formula; case; method; remark; initial-state oxygen 1s core-electron binding energy minus its mean value in the film without defects [eV]; O 1s binding energy shift without final-state effects, relative to the same atom in the absence of the defect [eV]
amorphous InGaZnO_x (In/Ga/Zn molar ratio 3/1/2); "O atom (bonded to 2 In and 2 Zn; 3.36 Å from the defect) at interstitial H (charge -1; as H on metal; nearest metals Zn at 1.8 Å, In at 1.8 Å, Ga at 2.3 Å, Zn at 2.6 Å and In at 3.5 Å)"; r2SCAN meta-GGA; "not checked against measurements; a learned potential made the glass; usually not the lowest form at this charge; without the cell's charged background, about 0.2 eV higher per unit of positive charge; with the core hole its sign may differ"; 0.10; 0.00
InGaZnO4 with an amorphous structure; "O atom (bonded to 2 Ga and 2 Zn; 3.72 Å from the defect) at an O vacancy (charge +2; the missing O was bonded to 1 In, 1 Ga and 1 Zn; nearest metals Ga at 2.3 Å, In at 2.5 Å, Zn at 2.7 Å, Ga at 2.7 Å and Ga at 3.2 Å)"; r2SCAN meta-GGA; "not checked against measurements; a learned potential made the glass; without the cell's charged background, about 0.2 eV higher per unit of positive charge; with the core hole its sign may differ"; -0.20; -0.04